{"formula": "Li2Ga2AlGe", "sg": "P1", "xc": "SCAN", "density of states within about 0.4 eV of the Fermi level [states/eV per atom]": 0.246}
{"formula": "NbSSe", "sg": "#187", "case": "Se-site Bi (Bi_Se), 1 in 8", "xc": "PBE+D3(BJ)", "density of states within about 0.4 eV of the Fermi level [states/eV per atom]": 0.621}